Calculated properties

We ran DFT-r2SCAN on Zr2Si2SeS (space group P4mm) and found that its volume per atom is 18 Å3/atom.